First-principles data

Task: estimate the transition-state theory on r2SCAN+rVV10 result for the reaction Ru(tmm)(CO)3 → Ru(tmm)(CO)3* (between the inhibitors; Ru(tmm)(CO)3 = tricarbonyl(trimethylenemethane)ruthenium) at a full inhibitor layer of (3-aminopropyl)triethoxysilane (bound by APTES → SiC9H22NO3* + ½ H2; 1.3 per nm²) on clean Ru(0001) surface (surface cell area 1.57 nm², p = 10 Pa) (remark: not checked against measurements; from a constrained structure, not a true saddle; the top may be a constrained point on the way into the layer; with estimated vibrations).
Answer: log10 of the prefactor of the reaction from the adsorbed state in s⁻¹ at 250 °C 12.1 and log10 of the first-order rate constant for reaction of the adsorbed species, in s⁻¹, at 250 °C 8.8

Task: estimate the r2SCAN+rVV10 result for MoCl5 adsorbed on a full inhibitor layer of (dimethylamino)dimethyl(3,3,3-trifluoropropyl)silane (bound by SiMe2(C2H4CF3)(NMe2) + H* → SiC5H10F3* + C2H7N; 2.1 per nm²) on amorphous SiO2 with 4.1 OH per nm² (1.45 nm² cell) (remark: not checked against measurements; one patch of a glass that a learned potential made; the slab has a lower form).
Answer: energy change on adsorption of the intact molecule (negative if bound) -0.63 eV

Q: What does rev-vdW-DF2//r2SCAN+rVV10 give for the reaction [C3H5O]* + Ru(tmm)(CO)3 → [C3H5O]Ru(tmm)(CO)2* + CO (Ru(tmm)(CO)3 = tricarbonyl(trimethylenemethane)ruthenium) at a full inhibitor layer of acetone (bound by acetone → C3H5O* + ½ H2; 3.4 per nm²), less one molecule per cell, on clean (100)-oriented TiN surface (A = 1.78 nm² per cell) (remark: not checked against measurements)?
A: The apparent activation energy relative to the separated reactants is 0.75 eV, the barrier height measured from the adsorbed state is 1.43 eV, the ΔE_rxn (separated reactants → adsorbed products) is 0.35 eV and the E(separated products) − E(separated reactants) is 0.62 eV.

Task: estimate the transition-state theory on optB88-vdW//r2SCAN+rVV10 result for the reaction Hf(MeCp)2Me2 → C14H19Hf* + H* (by C-H scission; Hf(MeCp)2Me2 = dimethylbis(methylcyclopentadienyl)hafnium) at a full inhibitor layer of acetic acid (bound by AcOH → C2H3O2* + ½ H2; 7.4 per nm²) on clean W(110) surface (surface cell area 1.48 nm², p = 10 Pa) (remark: not checked against measurements; from a constrained structure, not a true saddle; the inhibitors move aside, over an unknown barrier; with estimated vibrations).
Answer: log10 of the reactive sticking coefficient at 250 °C -47.2

Q: What does r2SCAN+rVV10 give for the reaction O-H* + Hf(NMe2)4 → O-Hf(NMe2)3* + HNMe2 (Hf(NMe2)4 = tetrakis(dimethylamido)hafnium) at a full inhibitor layer of HCOOH (bound by HCOOH + OH* → CHO2* + H2O; 6.7 per nm²), less one molecule per cell, on amorphous HfO2 with 6.7 OH/nm² (A = 1.19 nm² per cell) (remark: not checked against measurements; a lower path may exist; an unconfirmed saddle; one patch of a glass that a learned potential made; other bonds change too; the inhibitors move aside, over an unknown barrier)?
A: The apparent activation energy relative to the separated reactants is -1.12 eV and the barrier height measured from the adsorbed state is 0.16 eV.

Task: estimate the transition-state theory on r2SCAN+rVV10 result for the reaction HfCl4 → HfCl3* + Cl* at a full inhibitor layer of butanethiol (bound by BuSH → C4H9S* + ½ H2; 5.9 per nm²) on clean Cu(100) surface (surface cell area 1.01 nm², p = 10 Pa) (remark: not checked against measurements; an inhibitor lifts off the surface, over an unknown barrier; includes a rearrangement of the surface; the inhibitors move aside, over an unknown barrier; the product can fall back, so it assumes a further step that takes 1 s; with estimated vibrations).
Answer: log10 of the net turnover frequency in s⁻¹ at 150 °C, neglecting competing reactions -24.5, log10 of the net turnover frequency in s⁻¹ at 250 °C, neglecting competing reactions -22.1 and log10 of the net turnover frequency in s⁻¹ at 350 °C, neglecting competing reactions -20.5